Calculated properties

According to r2SCAN with HSE06 band edges, indium replacing cadmium (InCd) in CdZnS2 in Pna21, no. 33 (under the most favorable growth conditions for the defect) (remark: further charges may be stable) has a formation energy at the VBM for charge state +1 of -1.64 eV and a formation energy at the VBM for charge state -1 of 3.79 eV.
At the HSE level, W on Hf's site next to a vacancy of O in HfZrO4 in Pc (an ordered alloy) shows an Eb (energy cost of separating the pair) for (W_Hf-Va_O)[+4] formed from W_Hf[+2] + Va_O[+2] of 0.18 eV, an Eb (energy cost of separating the pair) for (W_Hf-Va_O)[+3] formed from W_Hf[+1] + Va_O[+2] of 0.25 eV, an Eb (energy cost of separating the pair) for (W_Hf-Va_O)[+2] formed from W_Hf[0] + Va_O[+2] of 0.44 eV, an Eb (energy cost of separating the pair) for (W_Hf-Va_O)[+1] formed from W_Hf[0] + Va_O[+1] of 0.79 eV, an Eb (energy cost of separating the pair) for (W_Hf-Va_O)[0] formed from W_Hf[0] + Va_O[0] of 0.87 eV and an Eb (energy cost of separating the pair) for (W_Hf-Va_O)[−2] formed from W_Hf[−2] + Va_O[0] of 1.53 eV.
At the r2SCAN with HSE06 band edges level, nitrogen replacing selenium (NSe) in Ag2CdSiSe2S2 in C2, no. 5 (under the most favorable growth conditions for the defect) (remark: further charges may be stable) shows a formation energy at the VBM for charge state -1 of 3.60 eV.
According to r²SCAN, the (10-1) surface of CsLa(SO4)2 in P21/c (ending in half a plane of O over half a plane of O, half a plane of O, S, half a plane of O, CsLaO, S, O, O, O, O, O, O, S, CsLaO and 2 O, from the bulk band edges) has an E_vac − E_CBM of 2.41 eV.